Crystal & Symmetry & System & Method & Result \\
\hline
TiCa4Ge3N8 & P-4, #81 & - & DFT-r2SCAN & magnetic moment per atom 0.00 Bohr magnetons per atom \\
Nb3KO7 & I-4m2, #119 & - & DFT-r2SCAN & calculated E_g 0.00 eV \\
SnMn3H & Pm-3m, #221 & - & DFT-r2SCAN & largest site-resolved magnetic moment 3.18 μ_B; magnetisation μ_0M 0.00 T; Fermi-level spin polarization magnitude 0.0 %; FM stabilisation energy against the most favourable competing order -91 meV per magnetic atom \\
RbLaO2 & R-3m & - & r2SCAN with independent particles and G0W0's gap, where absorption reaches 1 per μm & photon energy at α = 1 × 10⁴ cm⁻¹ 5.48 eV \\
RhLiS2 & P-3m1, #164 & temperature: 300, bands: hse06, carriers: holes, doping: 19 & strained cells' levels (r2SCAN, without spin-orbit coupling) & deformation potential E_def of the valence band 0.7 eV \\
Hg3Mg5Sb & P6_3/mcm, #193 & - & DFT-r2SCAN & volume per atom 22.0 Å^3/atom \\
Rb2P2S6 & Immm, #71 & - & r2SCAN+rVV10 & magnetic moment per atom 0.00 Bohr magnetons per atom \\
ScC2O3 & C2/m, #12 & - & r2SCAN+rVV10 & magnetic moment per atom 0.00 Bohr magnetons per atom \\
YSeBr & Pmmn, #59 & - & r2SCAN+D4 & volume per atom 31.2 Å^3/atom \\
lithium aluminum hydride (LiAlH4) & P2_1/c, #14 & - & DFT-HSE06 & calculated minimum direct band gap 5.46 eV \\
thallium fluoride (TlF) & P4/nmm, #129 & - & DFT-HSE06 & calculated minimum direct band gap 3.81 eV \\
InTl2Ca & P4/mmm, #123 & wavelength: 633, thickness: 10 & DFT-PBEsol & b* (yellowness/blueness) 5; chroma in the L*a*b* color space 5; solar absorptance of a flat surface 16 %; T_vis (daylight, 10 nm thick film) 31 %; spectral width of the hyperbolic region 0.00 eV; difference in %R between polarizations (λ = 633 nm) 1 points \\
TbLa2S4 & I-42d, #122 & - & DFT-r2SCAN & ρ 5.86 g/cc; signed distance to the hull of all other phases (positive above) 87 meV per atom; DOS(E_F) 0.83 per eV per atom \\
BiPd5CsS2 & P4/mmm, #123 & - & DFT-r2SCAN & calculated E_g 0.00 eV \\
Rh3Ru3Pr2B4 & P6/mmm, #191 & - & r2SCAN+rVV10 & ρ 9.69 g/cc; signed distance to the hull of all other phases (positive above) 10 meV per atom; DOS(E_F) 0.47 per eV per atom \\
TiBaSi3O9 & P6_3, #173 & - & DFT-HSE06 & calculated E_g 5.27 eV \\
chalcopyrite cadmium silicon arsenide & - & gap: HSE06, wavelength: 589, thickness: 500 & r2SCAN+rVV10 & calculated Kane energy at the minimum direct band gap 5.02 eV \\
PdMg6 & I4/mmm, #139 & - & DFT-r2SCAN & magnetic moment per atom 0.00 Bohr magnetons per atom \\
CdIrKH6 & F-43m, #216 & - & DFT-r2SCAN & volume per atom 11.7 Å^3/atom \\
GeB4O7 & P2_12_12, #18 & - & r2SCAN+rVV10 & calculated E_g 4.29 eV \\
BaRbSb & P6_3/mmc, #194 & - & r2SCAN+rVV10 & E_form -1.02 eV atom⁻¹ \\
EuHfZr2N4 & R3m & - & PBEsol, Reuss's bound at 300 K & PBEsol Reuss bulk modulus K_R at room temperature 214.9 GPa \\
CsNb2O6H & Cc, #9 & - & DFT-HSE06 & calculated E_g 4.76 eV \\
SrHfS3 & Cmcm & - & r2SCAN+rVV10 & calculated E_g 1.00 eV \\
CuIrZr4 & I422, #97 & - & DFT-r2SCAN & ρ 8.83 g/cc; signed distance to the hull of all other phases (positive above) 20 meV per atom; cohesive energy per atom 6.06 eV atom⁻¹; DOS(E_F) 1.05 per eV per atom \\
Ru7Ti5Sb3 & R3m, #160 & - & DFT-r2SCAN & ρ 9.20 g/cc; DOS(E_F) 0.528 per eV per atom \\
HfCu2Tl2S4 & C2/m, #12 & temperature: 300 & Boltzmann equation in PET-MAD, on a structure that the potential relaxed and DFT didn't & directionally averaged lattice contribution to the thermal conductivity at room temperature (MLFF + BTE) 0.72 W/(m·K); lattice thermal conductivity along the most conductive direction at room temperature from the Boltzmann transport equation with a machine-learned potential 1.20 W/(m·K); lowest directional lattice thermal conductivity at room temperature from the Boltzmann transport equation with a machine-learning interatomic potential 0.32 W/(m·K); highest-to-lowest directional ratio of lattice thermal conductivity κ_l at room temperature obtained by solving the BTE with a machine learning potential (MLP) 3.72; orientation-averaged phonon thermal conductivity at room temperature excluding phonon-isotope scattering (BTE with MLIP force constants) 0.73 W/(m·K); mean relative phonon linewidth at room temperature (BTE, machine-learning potential) 6.3 % \\
LaNa3S3 & I4_132, #214 & - & DFT-r2SCAN & E_form -1.69 eV atom⁻¹ \\
Pb3GeS4 & R3m, #160 & - & DFT-HSE06 & E_form -0.48 eV atom⁻¹ \\
Ga4MgYb & P-6m2, #187 & - & DFT-r2SCAN & ρ 6.96 g/cc; signed distance to the hull of all other phases (positive above) -44 meV per atom; cohesive energy per atom 2.97 eV atom⁻¹; DOS(E_F) 0.22 per eV per atom \\
rock-salt indium monoselenide & - & - & DFT-r2SCAN & smallest principal value of ħω_p 6.53 eV; solar absorptance of a flat surface 37 % \\
CaTlF3 & Imma, #74 & - & DFT-HSE06 & calculated E_g 5.27 eV \\